First-principles data

Task: estimate the DD-RSH-CAM with spin-orbit coupling result for BeZn₃S₄ [#121].
Answer: calculated DD-RSH-CAM direct–fundamental gap difference Eg,dir − Eg 0.00 eV

Task: estimate the DD-RSH-CAM result for AlSiO₃ [#162].
Answer: calculated DD-RSH-CAM direct–fundamental gap difference Eg,dir − Eg 0.41 eV

Task: estimate the DD-RSH-CAM with spin-orbit coupling result for Cd4TeSeS2 [I-42m].
Answer: calculated DD-RSH-CAM direct–fundamental gap difference Eg,dir − Eg 0.00 eV

Task: estimate the DD-RSH-CAM with spin-orbit coupling result for GeSiS₃ [#14].
Answer: calculated DD-RSH-CAM direct–fundamental gap difference Eg,dir − Eg 0.00 eV